Computed values

1. H-saturated Si(100)-2×1 (two H per dimer, one on each Si), cell's unreacted Si-H bonds (4, held in place) around the step Si-H* + SiCl4 → Si-SiCl3* + HCl, cell area 1.2 nm²: PBEsol Born charges (remark: not checked against measurements; rough, from few k-points) sum of the infrared intensities of their stretching vibrations before the step, for light polarized along the surface normal 54 km/mol